At the DFT-LDA level, CsKAuBi [Ama2] shows a conduction-band effective mass of 0.21 m0.
According to HSE06 hybrid DFT, LiCuGa₂Se₂S₂ [C2] ((010)-plane biaxial strain: -2.4%) has a theoretical smallest direct gap of 2.523 eV, an E(ε) − E(0) of 5.502 meV per atom and a mean in-plane stress (negative in compression) of -1.808 GPa.
At the r2SCAN meta-GGA level, Mg2Zn2SeTe3 [P-4m2] shows a hole effective mass (harmonic mean over directions) of 0.378 m0.
At the TM level, MgB2SiO6 [R-3] shows a conduction-band effective mass of 1.32 m0.
At the SCAN level, SrCaHgGe [I-4m2] shows a formation energy referenced to the Fm-3m phases of Sr₂HgGe and Ca₂HgGe of 12.81 meV per atom.
At the DFT (PBEsol) level, CdHg₃Te₄ [I-42m] (remark: without LO-TO splitting) shows a highest optical phonon frequency at Γ of 150 cm^-1.
At the MGGAC level, Ca₄As₂HBr [R-3m] shows a hole effective mass (harmonic mean over directions) of 0.854 m0.
According to SevenNet-l3i5+D3(BJ) (machine-learned potential), Cd₆Se₃STe₂ [C2] has a Hill-averaged shear modulus GH of 11.86 GPa, a Young's modulus E in the Hill approximation of 32.82 GPa, a maximum zone-centre vibrational frequency of the computational cell of 251.3 cm^-1, a formation energy referenced to the I-4m2 phases of Cd₃Se₂Te and Cd₃S₂Te of 0.238 meV per atom, a Poisson's ratio (Voigt–Reuss–Hill average) of 0.384 and a longitudinal sound speed in the polycrystalline material of 3.366 km/s.
At the r2SCAN meta-GGA level, Na₂InAlSe₂S₂ [C2] shows an average distance from Se to its 4 nearest neighbors of 2.685 angstrom and an average distance from S to its 4 nearest neighbors of 2.581 angstrom.
According to r2SCAN meta-GGA, B₅N₃PAs [Imm2] (+0.75% shear deformation between [001] and [100]) has a theoretical bandgap of 0.7 eV.
At the DFT (PBEsol) level, TiTa₂Al₄ [I4/mmm] shows a Hill-averaged shear modulus GH of 90.26 GPa, a Young's modulus E in the Hill approximation of 222.2 GPa, an elastic stiffness c11 of 225.7 GPa, an elastic stiffness c12 of 106.0 GPa, an elastic stiffness c13 of 78.91 GPa and an elastic stiffness c33 of 259.9 GPa.
According to PET-MAD-S 1.6 (machine-learned potential), B5P2AsSb2 [R3m] has a compression modulus of 135 GPa.
According to rev-vdW-DF2, ScSb₃Se₄Te₂ [Pm] has a hole effective mass (harmonic mean over directions) of 0.165 m0.
At the DFT (PBEsol) level, Bi₄O₇ [P-1] ((001)-plane biaxial strain: +1%) (remark: without LO-TO splitting) shows a highest optical phonon frequency at Γ of 620 cm^-1.
At the r2SCAN meta-GGA level, Ta₂TiFe₃Co₃Si₃ [Imm2] shows an average distance from Ta to its 8 nearest neighbors of 2.510 angstrom.
According to DD-RSH-CAM, rock-salt PbTe [Fm-3m] (+3.6% strain along [111], no Poisson relaxation) has a theoretical smallest direct gap of 1.071 eV. Experiment gives unstrained PbTe (rocksalt, Fm-3m) a smallest direct gap of 0.32 eV (300 K).
According to DFT-LDA, WPtGe [P4/nmm] has a volume per atom of 16 Å^3/atom.
According to DFT (PBEsol), CaGa2Se4 [Cccm] has a conduction-band effective mass of 0.34 m0.
According to HSE06 hybrid DFT, RhCuAl₄ [P4/mcc] has a theoretical bandgap of 0.0 eV.
At the DFT (PBEsol) level, In₂LuAlS₆ [R3] (in the Y₂LuAlS₆ lattice) shows a lowest zone-centre optic mode frequency (negative when imaginary) of 69.13 cm^-1, a mean clamped-ion dielectric constant of 8.354 and a zero-frequency electronic refractive index (directional average) of 2.890.
According to r2SCAN meta-GGA, Si₃C [C2/m] ((001)-plane biaxial strain: -0.75%) has a density of states within about 0.2 eV of the Fermi energy of 0.184 states/eV per atom.
According to HSE06+BSE, Fr₂NaGaF₆ [Fm-3m] has an EB of the lowest-lying direct exciton of 1.365 eV, a lowest dipole-allowed exciton energy of 6.619 eV and a refractive index at 589 nm including excitonic effects of 1.621.
According to AM05, V₅FeRu₂ [Cmmm] has a theoretical bandgap of 0.0 eV.
According to PET-OMAD-S (machine-learned potential), PbSbO₂Br [I4mm] has a volume per atom of 19 Å^3/atom.